First-principles data

crystal & space group & case & method & remark & result \\
\hline
Y2Zn2Cd & P4/mbm & - & PET-OMAD-S (machine-learned potential) & - & bulk elastic modulus 65 GPa \\
NbW3SSe7 & P3m1 & - & LDA & - & density of states within about 0.4 eV of the Fermi energy 0.236 states/eV per atom \\
BiTeF & P3m1 & - & r²SCAN+D3(BJ) & doubtful: two programs disagree under rev-vdW-DF2 & CBM effective mass 0.24 m_e \\
MnTiF6 & P-1 & - & r²SCAN & - & bulk elastic modulus 14 GPa \\
α-CdSO4 & Pmn21 & - & PBE0@PBE & - & theoretical smallest direct gap 6.287 eV \\
Ba4SrO5 & I4/m & - & MACE-MPA-0 (machine-learned potential) & - & bulk elastic modulus 66 GPa \\
Sr4CaZn & P4/mmm & (001) plane strained biaxially by -2.4% & AM05 & - & density of states within about 0.2 eV of the Fermi energy 0.867 states/eV per atom \\
K2CaBr4 & I4/mmm & - & GGA-PBEsol & - & mean atomic volume 36.6 Å3/atom \\
CuTiO3 & P-1 & - & HSE06 & - & theoretical band gap 3.40 eV \\
C23H6F10O2S2 & P-1 & at a pressure of 1 GPa & rVV10 & doubtful & harmonic average of the effective mass of holes over crystal directions 2.424 m_e \\
RaAs2O6 & P-31m & - & PET-MAD-S 1.6 (machine-learned potential) & - & Voigt–Reuss–Hill shear modulus 54.85 GPa; modulus of elasticity (Hill average) 140.4 GPa; elastic modulus C11 225.2 GPa; elastic modulus C12 80.38 GPa; elastic modulus C13 61.05 GPa; elastic modulus C33 136.6 GPa \\
HfZr2PtAu2Al3 & Amm2 & (001) plane strained biaxially by -4.5% & r²SCAN & - & density of states within about 0.2 eV of the Fermi energy 0.309 states/eV per atom; elastic strain energy 64.29 meV per atom; direction-averaged in-plane stress σ_ip (positive for tension) -13.03 GPa \\